Simulation summary

1. GaPt8Sr3 (space group #160): r²SCAN mean Bader charge (Sr) 1.40 e, mean Bader charge (Pt) -0.58 e, mean Bader charge (Ga) 0.48 e
2. In2La13 (space group #2): r²SCAN volume 36 Å³ per atom
3. ordered Ga0.3Al0.7 (space group #12): r²SCAN states at the Fermi level 0.36 per eV per atom
4. SnY2Sb (space group #63): r²SCAN+rVV10 formation energy -1.1 eV per atom
5. Al6PdRu5 (space group #71): r²SCAN absorption of a small sphere in water (400 to 700 nm) 19 μm²/μm³, absorption of a small sphere in water (700 to 1350 nm) 10 μm²/μm³
6. TiPbTlBr6 (space group #1): r²SCAN+U+rVV10 electron effective mass 7.40 electron masses
7. AgFeY2C (space group #123): r²SCAN resistivity times mean free path along worst axis 25.8 ×10⁻¹⁶ Ω m²
8. Nd3S2Br5 (space group #62): HSE (remark: 4f levels left out) calculated least direct gap 3.93 eV
9. RbLiTeO3·2H2O (space group P1): r²SCAN mean Bader basin volume (Rb) 28.0 Å³, mean Bader basin volume (Li) 3.1 Å³, mean Bader basin volume (H) 1.7 Å³, mean Bader basin volume (Te) 23.4 Å³, mean Bader basin volume (O) 19.1 Å³
10. PuTlKBr6 (space group #163): r²SCAN+rVV10 shifted to the HSE06 gap calculated onset above band gap 0.21 eV, onset of direct absorption at 10 per μm 3.46 eV, direct absorption at 589 nm 8.7 per μm, efficiency of an ideal solar cell 0.5 μm thick by direct absorption 24.4 %
11. Ga2Mn3Br8 (space group #12): r²SCAN+U+rVV10 distance to the next valence band of its spin 0.03 eV
12. Y2Au3Si (space group Fmmm): r²SCAN plasma frequency 3.70 eV, rms Fermi velocity 4.24 ×10⁵ m/s, resistivity times mean free path 18.0 ×10⁻¹⁶ Ω m², lowest plasma frequency 2.97 eV, highest plasma frequency 4.04 eV, resistivity times mean free path along best axis 15.8 ×10⁻¹⁶ Ω m²